When crystalline ZnSe (F-43m) containing 6.25 In_Zn impurities per hundred Zn sites (1.4×10²¹ cm⁻³) (periodic array of neutral dopants, at the undoped r2SCAN lattice, no spin-orbit coupling) is calculated with TASK on r²SCAN geometries (remark: not checked against measurements; its carriers are neither clearly free nor bound), the total magnetic moment per dopant is 1 μB, the μ(In) is 0.19 μB and the moment carried by the atoms neighbouring indium is 0.34 μB.

When Bi-doped 4H-SiC (P6₃mc, 0.781% of Si sites substituted, 3.8×10²⁰ cm⁻³) (periodic array of neutral dopants, site beside 4 C (quasi-cubic), at the undoped r2SCAN lattice, site symmetry 3m, no spin-orbit coupling) is calculated with r2SCAN meta-GGA (remark: not checked against measurements; another form is close in energy, and other methods may prefer it), the total magnetic moment per dopant is 0.75 μB, the μ(Bi) is 0.10 μB and the moment carried by the atoms neighbouring bismuth is 0.25 μB.

When SiGe (space group F-43m) doped with 7.3×10²⁰ cm⁻³ Mn occupying 3.12% of the Si sublattice (ordered alloy, periodic array of neutral dopants, at the undoped r2SCAN lattice, no spin-orbit coupling) is calculated with TASK on r²SCAN geometries (remark: not checked against measurements; its carriers are neither clearly free nor bound), the total magnetic moment per dopant is 3.01 μB, the μ(Mn) is 3.96 μB and the moment carried by the atoms neighbouring manganese is -0.53 μB.

We ran HSE06 on r²SCAN+rVV10 geometries on Cl-doped γ-InSe (space group R3m), 6.25% Cl on the Se sublattice, 1.1×10²¹ cm⁻³ (bulk layered crystal, periodic array of neutral dopants, site beside 3 In (in its layer's upper half, along z), at the undoped r2SCAN+rVV10 lattice, no spin-orbit coupling) (remark: not checked against measurements; unreliable, as the coarse k-mesh may polarize the carriers falsely) and found that its total magnetic moment per dopant is 0.70 μB, its μ(Cl) is 0.07 μB and its moment carried by the atoms neighbouring chlorine is 0.17 μB.

We ran TASK on r²SCAN geometries on SnO2 (tetragonal, P42/mnm) with 4.17% V occupancy of the Sn site (1.1×10²¹ cm⁻³) (periodic array of neutral dopants, at the undoped r2SCAN lattice, no spin-orbit coupling) (remark: not checked against measurements) and found that its total magnetic moment per dopant is 1 μB, its μ(V) is 1.12 μB and its moment carried by the atoms neighbouring vanadium is -0.22 μB.

When AlN (P63mc) with Ge on 1.39% of the Al sites (6.7×10²⁰ cm⁻³) (periodic array of neutral dopants, at the undoped r2SCAN lattice, no spin-orbit coupling) is calculated with r2SCAN meta-GGA (remark: not checked against measurements), the total magnetic moment per dopant is 1 μB, the μ(Ge) is 0.25 μB and the moment carried by the atoms neighbouring germanium is 0.45 μB.

When Zn2SnO4 (P4122) with W on 3.12% of the Zn sites (7.7×10²⁰ cm⁻³) (periodic array of neutral dopants, site beside 6 O, at the undoped r2SCAN lattice, site symmetry 2, no spin-orbit coupling) is calculated with LAK on r²SCAN geometries (remark: not checked against measurements), the total magnetic moment per dopant is 3.02 μB, the μ(W) is 2.32 μB and the moment carried by the atoms neighbouring tungsten is 0.13 μB.

When GaSb (space group F-43m) doped with 5.5×10²⁰ cm⁻³ Pb occupying 3.12% of the Ga sublattice (periodic array of neutral dopants, at the undoped r2SCAN+rVV10 lattice, no spin-orbit coupling) is calculated with LAK on r²SCAN geometries (remark: not checked against measurements; its carriers are neither clearly free nor bound), the total magnetic moment per dopant is 0.54 μB, the μ(Pb) is 0.05 μB and the moment carried by the atoms neighbouring lead is 0.30 μB.

When AlP (F-43m) with O on 6.25% of the P sites (1.5×10²¹ cm⁻³) (periodic array of neutral dopants, at the undoped r2SCAN lattice, site symmetry 3m, no spin-orbit coupling) is calculated with HSE06 on r²SCAN geometries (remark: not checked against measurements), the total magnetic moment per dopant is 1 μB, the μ(O) is 0.05 μB and the moment carried by the atoms neighbouring oxygen is 0.16 μB.

We ran HSE06 on r²SCAN+rVV10 geometries on the 2H polytype of MoSe2 (P63/mmc) with chlorine replacing 6.25% of the selenium (2.0×10²¹ dopant atoms per cm³) (bulk layered crystal, periodic array of neutral dopants, at the undoped r2SCAN+rVV10 lattice, site symmetry 3m, no spin-orbit coupling) (remark: not checked against measurements; another form is close in energy, and other methods may prefer it; unreliable, as the coarse k-mesh may polarize the carriers falsely; its carriers are neither clearly free nor bound) and found that its total magnetic moment per dopant is 0.99 μB, its μ(Cl) is 0.04 μB and its moment carried by the atoms neighbouring chlorine is 1.31 μB.

We ran TASK on r²SCAN geometries on Fd-3m Si_(1−x)N_x with x = 0.463% (2.3×10²⁰ substitutional N atoms per cm³) (periodic array of neutral dopants, at the undoped r2SCAN lattice, site symmetry 3m, no spin-orbit coupling) (remark: not checked against measurements; another form is close in energy, and other methods may prefer it) and found that its total magnetic moment per dopant is 1 μB, its μ(N) is 0.05 μB and its moment carried by the atoms neighbouring nitrogen is 0.27 μB.

We ran TASK on r²SCAN geometries on AlSb (F-43m) with Si on 3.12% of the Al sites (5.4×10²⁰ cm⁻³) (periodic array of neutral dopants, at the undoped r2SCAN+rVV10 lattice, no spin-orbit coupling) (remark: not checked against measurements) and found that its total magnetic moment per dopant is 0.80 μB, its μ(Si) is 0.13 μB and its moment carried by the atoms neighbouring silicon is 0.21 μB.

We ran LAK on r²SCAN geometries on Tl-doped 4H-SiC (P6₃mc, 1.56% of C sites substituted, 7.6×10²⁰ cm⁻³) (periodic array of neutral dopants, site beside 4 Si (hexagonal), at the undoped r2SCAN lattice, site symmetry 3m, no spin-orbit coupling) (remark: not checked against measurements; another form is close in energy, and other methods may prefer it) and found that its total magnetic moment per dopant is 1 μB, its μ(Tl) is 0.23 μB and its moment carried by the atoms neighbouring thallium is 0.17 μB.

When α-Ga2O3 (R-3c) with Ti on 3.12% of the Ga sites (1.3×10²¹ cm⁻³) (periodic array of neutral dopants, at the undoped r2SCAN lattice, site symmetry 1, no spin-orbit coupling) is calculated with r2SCAN meta-GGA (remark: not checked against measurements; another form is close in energy, and other methods may prefer it; dopant states pin the Fermi level, so the carrier count is an estimate), the total magnetic moment per dopant is 0.93 μB, the μ(Ti) is 0.81 μB and the moment carried by the atoms neighbouring titanium is -0.01 μB.

We ran r2SCAN meta-GGA on InGaZnO4 (R3m) with Re on 11.1% of the In sites (1.4×10²¹ cm⁻³) (crystal with Ga and Zn in separate layers, periodic array of neutral dopants, at the undoped r2SCAN lattice, site symmetry m) (remark: not checked against measurements) and found that its total magnetic moment per dopant is 2.98 μB.

When C_B-doped cubic BN (F-43m) at 6.25% B-site occupancy (5.3×10^21 cm^-3) (periodic array of neutral dopants, at the undoped r2SCAN lattice, site symmetry 3m, no spin-orbit coupling) is calculated with r2SCAN meta-GGA (remark: not checked against measurements), the total magnetic moment per dopant is 1 μB, the μ(C) is 0.45 μB and the moment carried by the atoms neighbouring carbon is 0.12 μB.

When GaAs (F-43m) with Mn on 3.12% of the Ga sites (6.9×10²⁰ cm⁻³) (periodic array of neutral dopants, at the undoped r2SCAN lattice, site symmetry -43m, no spin-orbit coupling) is calculated with LAK on r²SCAN geometries (remark: not checked against measurements), the total magnetic moment per dopant is 4 μB, the μ(Mn) is 4.08 μB and the moment carried by the atoms neighbouring manganese is -0.21 μB.

When 2H-WSe2:Tc (P63/mmc, [Tc] = 6.7×10²⁰ cm⁻³, 4.17% of W sites) (bulk layered crystal, periodic array of neutral dopants, at the undoped r2SCAN+rVV10 lattice, site symmetry mm2, no spin-orbit coupling) is calculated with LAK on r²SCAN+rVV10 geometries (remark: not checked against measurements; another form is close in energy, and other methods may prefer it), the total magnetic moment per dopant is 1 μB, the μ(Tc) is 0.52 μB and the moment carried by the atoms neighbouring technetium is 0.08 μB.

When crystalline Si3Ge (P-4m2) with 7.5×10²⁰ cm⁻³ of Mn impurities at 2.08% Si-site occupancy (ordered alloy, periodic array of neutral dopants, site beside 2 Si and 2 Ge, at the undoped r2SCAN lattice, site symmetry mm2, no spin-orbit coupling) is calculated with TASK on r²SCAN geometries (remark: not checked against measurements; another form is close in energy, and other methods may prefer it; its carriers are neither clearly free nor bound), the total magnetic moment per dopant is 3 μB, the μ(Mn) is 3.87 μB and the moment carried by the atoms neighbouring manganese is -0.48 μB.

When heavily vanadium-doped silicon (Fd-3m, 3.12% of sites substituted, 1.5×10²¹ cm⁻³) (periodic array of neutral dopants, at the undoped r2SCAN lattice, no spin-orbit coupling) is calculated with HSE06 on r²SCAN geometries (remark: not checked against measurements; unreliable, as the coarse k-mesh may polarize the carriers falsely; its carriers are neither clearly free nor bound), the total magnetic moment per dopant is 3 μB, the μ(V) is 2.40 μB and the moment carried by the atoms neighbouring vanadium is 0.00 μB.